Computed values

| Formula | System | Functional | Remark | Si substitution energy referenced to α-cristobalite (taken up) and monoclinic HfO₂ (given off) [eV per Si] | Change in the vacuum level difference across the slab relative to the undoped slab (surface closer to the dopants minus surface farther away) [eV] |
|---|---|---|---|---|---|
| a free-standing (101) film of 6 cation layers cut from tetragonal (P42/nmc) HfO2 | indexed on a 3.6 × 3.6 × 5.2 Å cell, 1×2 cell, bare, doped with 1 Si for Hf per 89 Å² cell, dopants in the second cation layer | r2SCAN on r2SCAN+rVV10 geometries | not checked against measurements | 0.532 | -0.01 |